Computed values

formula, case, functional, remark, result
Ir(CH2CHCH2)3* + O* → Ir(CH2CHCH2)2(CH2CHCH)* + OH* on Ir(211), -, harmonic transition-state theory on optB88-vdW//rev-vdW-DF2, the same calculation in rev-vdW-DF2 missed its lab check on barriers, "log10 of the site-normalized forward rate constant in s⁻¹ at unit coverages, 200 °C -7.1; log10 of the site-normalized forward rate constant in s⁻¹ at unit coverages, 300 °C -3.7; log10 of the site-normalized forward rate constant in s⁻¹ at unit coverages, 400 °C -1.4; 300 °C reverse rate constant per site at unit coverages, log10(k/s⁻¹) -8.4"
reaction Rh(acac)(CO)* → Rh(CO)* + acac* on Si-terminated MnP-type RhSi(011) (axes b < a < c), acac: acetylacetonate, harmonic transition-state theory on rev-vdW-DF2, this method missed its lab check on barriers, "log10 k_fwd (s⁻¹) at 200 °C 2.0; log10 k_fwd (s⁻¹) at 300 °C 3.9; log10 k_fwd (s⁻¹) at 400 °C 5.2; 300 °C reverse rate constant per site at unit coverages, log10(k/s⁻¹) 4.9"
CFO* → CO* + F* on Co(0001), -, harmonic transition-state theory on r2SCAN+rVV10//rev-vdW-DF2, the same calculation in rev-vdW-DF2 missed its lab check on barriers, "log10 k_fwd (s⁻¹) at 200 °C 11.6; log10 k_fwd (s⁻¹) at 300 °C 11.8; log10 k_fwd (s⁻¹) at 400 °C 12.0; 300 °C reverse rate constant per site at unit coverages, log10(k/s⁻¹) -2.3"
reaction MoH2(Cp)* → MoH(Cp)* + H* on Mo/N-terminated β-Mo2N(001), -, harmonic transition-state theory on r2SCAN+rVV10//rev-vdW-DF2, the same calculation in rev-vdW-DF2 missed its lab check on barriers, "log10 k_fwd (s⁻¹) at 200 °C 9.4; log10 k_fwd (s⁻¹) at 300 °C 10.0; log10 k_fwd (s⁻¹) at 400 °C 10.5; 300 °C reverse rate constant per site at unit coverages, log10(k/s⁻¹) 11.3"
reaction cyclo[CH2CH2CHCHCH]* → CpH* + H* on Si-terminated C54-TiSi2(111), -, harmonic transition-state theory on RPBE//rev-vdW-DF2, -, "log10 k_fwd (s⁻¹) at 200 °C 6.1; log10 k_fwd (s⁻¹) at 300 °C 7.3; log10 k_fwd (s⁻¹) at 400 °C 8.1; 300 °C reverse rate constant per site at unit coverages, log10(k/s⁻¹) 10.4"
dissociation step *CH2C(C)CO → *CH2CC + *CO on the (10-15) facet of Ru, -, harmonic transition-state theory on optB88-vdW//rev-vdW-DF2, the same calculation in rev-vdW-DF2 missed its lab check on barriers, "log10 k_fwd (s⁻¹) at 200 °C 13.0; log10 k_fwd (s⁻¹) at 300 °C 13.1; log10 k_fwd (s⁻¹) at 400 °C 13.1; 300 °C reverse rate constant per site at unit coverages, log10(k/s⁻¹) 3.6"
splitting of adsorbed CH3NCH2 into adsorbed CH3NCH and one hydrogen adatom on the silicon-terminated (210) face of HfSi (axis lengths b < c < a), -, harmonic transition-state theory on rev-vdW-DF2, this method missed its lab check on barriers, "log10 k_fwd (s⁻¹) at 200 °C 8.5; log10 k_fwd (s⁻¹) at 300 °C 9.3; log10 k_fwd (s⁻¹) at 400 °C 9.9; 300 °C reverse rate constant per site at unit coverages, log10(k/s⁻¹) 8.9; log10 of the reaction probability per gas-surface collision at 300 °C 0.0"
reaction CoCp(CO)* → Co(Cp)* + CO* on Co/Si-terminated CoSi2(110), -, harmonic transition-state theory on optB88-vdW//rev-vdW-DF2, the same calculation in rev-vdW-DF2 missed its lab check on barriers, "log10 k_fwd (s⁻¹) at 200 °C 7.0; log10 k_fwd (s⁻¹) at 300 °C 8.0; log10 k_fwd (s⁻¹) at 400 °C 8.8; 300 °C reverse rate constant per site at unit coverages, log10(k/s⁻¹) 5.2"
the reaction MoO(N(CH3)2)* → Mo(N(CH3)2)* + O* on Mo(321), -, harmonic transition-state theory on rev-vdW-DF2, this method missed its lab check on barriers, "log10 k_fwd (s⁻¹) at 200 °C 6.6; log10 k_fwd (s⁻¹) at 300 °C 7.7; log10 k_fwd (s⁻¹) at 400 °C 8.5; 300 °C reverse rate constant per site at unit coverages, log10(k/s⁻¹) 7.9"
reaction Ni(CH3CH(CH3)NC(CH2)NCH(CH3)CH3)(iPr-amd)* → Ni(iPr-amd)* + CH3CH(CH3)NC(CH2)NCH(CH3)CH3* on Ni/Si-terminated NiSi(111), "iPr-amd: N,N'-diisopropylacetamidinate", harmonic transition-state theory on rev-vdW-DF2, "this method missed its lab check on barriers; the barrier may be far too high, as the path may not begin at the reactant's lowest pose", "log10 k_fwd (s⁻¹) at 200 °C 6.8; log10 k_fwd (s⁻¹) at 300 °C 8.0; log10 k_fwd (s⁻¹) at 400 °C 8.9; 300 °C reverse rate constant per site at unit coverages, log10(k/s⁻¹) -6.1"
the reaction C2H2* → 2 CH* on N-terminated ε-TaN(10-11), -, harmonic transition-state theory on r2SCAN+rVV10//rev-vdW-DF2, the same calculation in rev-vdW-DF2 missed its lab check on barriers; a much lower path may exist, "log10 k_fwd (s⁻¹) at 200 °C -12.3; log10 k_fwd (s⁻¹) at 300 °C -7.9; log10 k_fwd (s⁻¹) at 400 °C -4.7; 300 °C reverse rate constant per site at unit coverages, log10(k/s⁻¹) -13.0; log10 of the reaction probability per gas-surface collision at 300 °C 0.0"
reaction AlH2(Cp)* → AlH2* + (Cp)* on Al/Ni-terminated NiAl(110), -, harmonic transition-state theory on r2SCAN+rVV10//rev-vdW-DF2, the same calculation in rev-vdW-DF2 missed its lab check on barriers; no saddle was found on the path, "log10 k_fwd (s⁻¹) at 200 °C 5.7; log10 k_fwd (s⁻¹) at 300 °C 7.0; log10 k_fwd (s⁻¹) at 400 °C 7.8; 300 °C reverse rate constant per site at unit coverages, log10(k/s⁻¹) 9.5; log10 of the reaction probability per gas-surface collision at 300 °C 0.0"
decomposition Al(C2H5)F* → Al(C2H5)* + F* over Al-terminated γ-TiAl(110), -, harmonic transition-state theory on r2SCAN+rVV10//rev-vdW-DF2, the same calculation in rev-vdW-DF2 missed its lab check on barriers; the slab's lower magnetic state isn't used, "log10 k_fwd (s⁻¹) at 200 °C 7.6; log10 k_fwd (s⁻¹) at 300 °C 8.6; log10 k_fwd (s⁻¹) at 400 °C 9.3; 300 °C reverse rate constant per site at unit coverages, log10(k/s⁻¹) 11.3"
reaction CuO(iPr-amd)* → Cu(iPr-amd)* + O* on Cu(111), "iPr-amd: N,N'-diisopropylacetamidinate", harmonic transition-state theory on RPBE//rev-vdW-DF2, the saddle has no imaginary mode on a rigid slab, "log10 k_fwd (s⁻¹) at 200 °C 4.0; log10 k_fwd (s⁻¹) at 300 °C 5.5; log10 k_fwd (s⁻¹) at 400 °C 6.6; 300 °C reverse rate constant per site at unit coverages, log10(k/s⁻¹) 7.7"
loss of the acac ligand from Al(acac)Cl2* yielding AlCl2* + acac* on the Al/Co termination of CoAl(110), acac: acetylacetonate, harmonic transition-state theory on optB88-vdW//rev-vdW-DF2, the same calculation in rev-vdW-DF2 missed its lab check on barriers, "log10 k_fwd (s⁻¹) at 200 °C 4.3; log10 k_fwd (s⁻¹) at 300 °C 5.8; log10 k_fwd (s⁻¹) at 400 °C 6.9; 300 °C reverse rate constant per site at unit coverages, log10(k/s⁻¹) 11.3; log10 of the reaction probability per gas-surface collision at 300 °C 0.0"
surface reaction SiH2I2(a) → SiH2I(a) + I(a) on the Si termination of hexagonal MoSi2(10-11), -, harmonic transition-state theory on optB88-vdW//rev-vdW-DF2, the same calculation in rev-vdW-DF2 missed its lab check on barriers; the surface itself rearranges, "log10 k_fwd (s⁻¹) at 200 °C 8.3; log10 k_fwd (s⁻¹) at 300 °C 9.0; log10 k_fwd (s⁻¹) at 400 °C 9.5; 300 °C reverse rate constant per site at unit coverages, log10(k/s⁻¹) -1.2; log10 of the reaction probability per gas-surface collision at 300 °C -1.8"
the reaction CHCHCHCHCHCH* + O* → CHCHCHCHCHC* + OH* on Rh(111), -, harmonic transition-state theory on optB88-vdW//rev-vdW-DF2, the same calculation in rev-vdW-DF2 missed its lab check on barriers, "log10 of the site-normalized forward rate constant in s⁻¹ at unit coverages, 200 °C -1.1; log10 of the site-normalized forward rate constant in s⁻¹ at unit coverages, 300 °C 1.5; log10 of the site-normalized forward rate constant in s⁻¹ at unit coverages, 400 °C 3.3; 300 °C reverse rate constant per site at unit coverages, log10(k/s⁻¹) 2.3"
Ti(N(CH3)2)(NH2)(ad) → Ti(NH2)(ad) + N(CH3)2(ad) on TiN(100) (N/Ti termination), -, harmonic transition-state theory on RPBE//rev-vdW-DF2, -, "log10 k_fwd (s⁻¹) at 200 °C -8.1; log10 k_fwd (s⁻¹) at 300 °C -4.4; log10 k_fwd (s⁻¹) at 400 °C -1.9; 300 °C reverse rate constant per site at unit coverages, log10(k/s⁻¹) 7.9"
the reaction BBB* → B2* + B* on Co/Si-terminated CoSi(100), -, harmonic transition-state theory on RPBE//rev-vdW-DF2, the surface itself rearranges; an adsorbed atom has sunk below the surface; the saddle has no imaginary mode on a rigid slab, log10 k_fwd (s⁻¹) at 200 °C 1.8; log10 k_fwd (s⁻¹) at 300 °C 3.8; log10 k_fwd (s⁻¹) at 400 °C 5.2
CH3CH* + O* → CH3C* + OH* on W(110), -, harmonic transition-state theory on r2SCAN+rVV10//rev-vdW-DF2, the same calculation in rev-vdW-DF2 missed its lab check on barriers, "log10 of the site-normalized forward rate constant in s⁻¹ at unit coverages, 200 °C 0.9; log10 of the site-normalized forward rate constant in s⁻¹ at unit coverages, 300 °C 3.0; log10 of the site-normalized forward rate constant in s⁻¹ at unit coverages, 400 °C 4.6; 300 °C reverse rate constant per site at unit coverages, log10(k/s⁻¹) 5.1"
CH2C(ads) → CH2(ads) + C(ads) on Si-terminated TaSi2(10-12), -, harmonic transition-state theory on r2SCAN+rVV10//rev-vdW-DF2, the same calculation in rev-vdW-DF2 missed its lab check on barriers, log10 k_fwd (s⁻¹) at 200 °C 1.0; log10 k_fwd (s⁻¹) at 300 °C 3.1; log10 k_fwd (s⁻¹) at 400 °C 4.5
the reaction W(OH)* → W* + OH* on Si-terminated tetragonal WSi2(112), -, harmonic transition-state theory on RPBE//rev-vdW-DF2, -, "log10 k_fwd (s⁻¹) at 200 °C -8.4; log10 k_fwd (s⁻¹) at 300 °C -4.7; log10 k_fwd (s⁻¹) at 400 °C -2.2; 300 °C reverse rate constant per site at unit coverages, log10(k/s⁻¹) 1.7"
the reaction TaI2* + H* → TaI* + HI* on Al-terminated Al3Ta(110), -, harmonic transition-state theory on r2SCAN+rVV10//rev-vdW-DF2, "the same calculation in rev-vdW-DF2 missed its lab check on barriers; no saddle, and the path may rise further", "log10 of the site-normalized forward rate constant in s⁻¹ at unit coverages, 200 °C -8.7; log10 of the site-normalized forward rate constant in s⁻¹ at unit coverages, 300 °C -4.9; log10 of the site-normalized forward rate constant in s⁻¹ at unit coverages, 400 °C -2.2; 300 °C reverse rate constant per site at unit coverages, log10(k/s⁻¹) 12.2"
CH3CHCH2* → CH2CHCH2* + H* on Ni(111), -, harmonic transition-state theory on r2SCAN+rVV10//rev-vdW-DF2, the same calculation in rev-vdW-DF2 missed its lab check on barriers, "log10 k_fwd (s⁻¹) at 200 °C 8.0; log10 k_fwd (s⁻¹) at 300 °C 8.9; log10 k_fwd (s⁻¹) at 400 °C 9.5; 300 °C reverse rate constant per site at unit coverages, log10(k/s⁻¹) 5.4; log10 of the reaction probability per gas-surface collision at 300 °C 0.0"